When HfIrCu (Cmcm, No. 63) (-2.25% biaxial strain in the (010) plane, other dimensions held) is calculated with DFT-PBEsol (remark: without LO-TO splitting), the highest phonon wavenumber at q = 0 (without LO–TO splitting) is 274 cm⁻¹. We ran DFT-PBEsol on wurtzite beryllium sulphide (P63mc, No. 186) (+2% biaxial strain in the (0001) plane) (remark: without LO-TO splitting) and found that its highest phonon wavenumber at q = 0 (without LO–TO splitting) is 601 cm⁻¹. When Li2MgSiSe3S (P1, No. 1) is calculated with PET-OMAD-S (machine-learned potential) (remark: without LO-TO splitting), the highest phonon wavenumber at q = 0 (without LO–TO splitting) is 481 cm⁻¹. When LiHgBiF6 (P3, No. 143) is calculated with SevenNet-l3i5 (machine-learned potential) (remark: without LO-TO splitting), the highest phonon wavenumber at q = 0 (without LO–TO splitting) is 420 cm⁻¹. We ran DFT-PBEsol on Rb4MgP2 (R-3m, No. 166) (remark: without LO-TO splitting) and found that its highest phonon wavenumber at q = 0 (without LO–TO splitting) is 461 cm⁻¹. We ran DFT-PBEsol on vanadium digermanide (I4/mmm, No. 139) (remark: without LO-TO splitting) and found that its highest phonon wavenumber at q = 0 (without LO–TO splitting) is 245 cm⁻¹. We ran DFT-r2SCAN on Sc2GaAl2N5 (R3m, No. 160) (remark: without LO-TO splitting) and found that its highest phonon wavenumber at q = 0 (without LO–TO splitting) is 755 cm⁻¹. When NiAs-type scandium monotelluride is calculated with DFT-r2SCAN (remark: without LO-TO splitting), the highest phonon wavenumber at q = 0 (without LO–TO splitting) is 211 cm⁻¹. We ran DFT-r2SCAN on EuAg4Sb2 (R-3m, No. 166) (remark: without LO-TO splitting) and found that its highest phonon wavenumber at q = 0 (without LO–TO splitting) is 142 cm⁻¹. We ran DFT-HSE06 on TiB3N4 (Pm, No. 6) (remark: without LO-TO splitting) and found that its highest phonon wavenumber at q = 0 (without LO–TO splitting) is 1249 cm⁻¹. We ran DFT-HSE06 on TaW3Mo4 (Pmmm, No. 47) (remark: without LO-TO splitting) and found that its highest phonon wavenumber at q = 0 (without LO–TO splitting) is 274 cm⁻¹. We ran DFT-r2SCAN on Heusler TiCo2Sn (remark: without LO-TO splitting) and found that its highest phonon wavenumber at q = 0 (without LO–TO splitting) is 232 cm⁻¹.